Compound	Space group	Theory	Average volume per atom [Å³/atom]
orthorhombic BaZn₂SiGe	Imm2	r2SCAN	21.2
BaCaN4	C2	HSE06	15.7